We ran transition-state theory on optB88-vdW//r²SCAN+rVV10 (no better than guessing on published processes) on the initial uptake of (1-ethyl-1,4-cyclohexadiene)(ethylbenzene)ruthenium with no inhibitor on bare Pt(111) versus amorphous SiO2 with 4.1 OH per nm² (precursor at 10 Pa) (remark: r2SCAN+rVV10 missed its lab check on sticking probabilities; first steps on ideal surfaces, not a film's selectivity; one patch of a glass that a learned potential made; the limits are for a further step that takes 1 s or no time; the reference surface relaxed to a lower form; the slab has a lower form; this approach missed its lab check on selectivity; uptake on Pt(111) may be too high; uptake on SiO2 is rough) and found that its lower limit of log10 of the uptake-rate ratio Pt(111)/SiO2 at 250 °C is 0.0, its lower limit of log10 of the uptake-rate ratio Pt(111)/SiO2 at 350 °C is 0.0, its upper limit of log10(R_Pt(111)/R_SiO2) for uptake at 250 °C is 4.6 and its upper limit of log10(R_Pt(111)/R_SiO2) for uptake at 350 °C is 5.8.